Computed values

Ca₂Lu₂OSn₂ (I4/mmm, #139) | r2SCAN | sunlight absorbed by an opaque piece: 59 % | daylight through a 10 nm film: 32 % | width of hyperbolic range: 0.00 eV | mean interband ε2 from 800 to 2500 nm: 12